Computed values

According to HSE, the (100) surface of Mg2Zn3S4Se (Imm2) (7.8 Å film) has a surface energy γ of 0.47 J/m².